Calculated properties

When Ba2FeTe3 (#62) is calculated with r²SCAN+rVV10, the unsigned on-site spin magnetic moment (Fe, w/ SOC) is 3.32 Bohr magnetons.

We ran r2SCAN meta-GGA on CrFe2Ir9 (#123) and found that its unsigned on-site spin magnetic moment (Cr, w/ SOC) is 2.19 Bohr magnetons and its unsigned on-site spin magnetic moment (Fe, w/ SOC) is 3.20 Bohr magnetons.

When CeSc2I6 (#12) is calculated with r²SCAN+rVV10, the unsigned on-site spin magnetic moment (Ce, w/ SOC) is 1.48 Bohr magnetons and the unsigned on-site spin magnetic moment (Sc, w/ SOC) is 0.56 Bohr magnetons.

We ran r2SCAN meta-GGA on Pa2PuO6 (#164) and found that its unsigned on-site spin magnetic moment (Pa, w/ SOC) is 0.32 Bohr magnetons, its unsigned on-site spin magnetic moment (Pu, w/ SOC) is 4.25 Bohr magnetons and its total ms (with SOC) is 5.67 μB per formula unit.

When La8SnBi5 (I-4) is calculated with r²SCAN+rVV10, the unsigned on-site spin magnetic moment (La, w/ SOC) is 0.25 Bohr magnetons and the total ms (with SOC) is 4.59 μB per formula unit.

When LiNpO2(AsO4) (#2) is calculated with r2SCAN meta-GGA, the unsigned on-site spin magnetic moment (Np, w/ SOC) is 0.73 Bohr magnetons and the total ms (with SOC) is 0.93 μB per formula unit.

We ran r²SCAN+U on CaMg2NpO6 (R3) and found that its unsigned on-site spin magnetic moment (Np, w/ SOC) is 0.99 Bohr magnetons and its total ms (with SOC) is 0.95 μB per formula unit.

When Tl2MnPuCl8 (P2/m) is calculated with r²SCAN+U+rVV10, the unsigned on-site spin magnetic moment (Mn, w/ SOC) is 4.39 Bohr magnetons and the unsigned on-site spin magnetic moment (Pu, w/ SOC) is 3.71 Bohr magnetons.